Formula	Symmetry	Functional	Result
Ti2RhN	R-3m	DFT-r2SCAN	principal component of the electric field gradient at the titanium site -0.52 ×10²¹ V/m²; asymmetry parameter η of the Ti EFG tensor 0.00; Ti NQCC (absolute value) 3.10 MHz; highest nuclear quadrupole resonance frequency of titanium 0.663 MHz; principal component of the electric field gradient at the rhodium site 2.26 ×10²¹ V/m²; asymmetry parameter η of the Rh EFG tensor 0.00
YIrC	P42/mmc	DFT-r2SCAN	principal component of the electric field gradient at the yttrium site 0.47 ×10²¹ V/m²; asymmetry parameter η of the Y EFG tensor 0.00; principal component of the electric field gradient at the carbon site -4.20 ×10²¹ V/m²; asymmetry parameter η of the C EFG tensor 0.07